DFT results

formula & symmetry & case & method & remark & result \\
\hline
VMo3Te2S6 & Pm & - & vdW-DF-cx & - & density of states within about 0.4 eV of the Fermi energy 0.396 states/eV per atom \\
BSb & Fmm2 & sheet, 3-layer-thick film & DFT-LDA & doubtful: the cells may differ in a second way, such as a distortion that only some of them made, so their differences needn't come from the stated change & VBM depth below vacuum 5.1 eV \\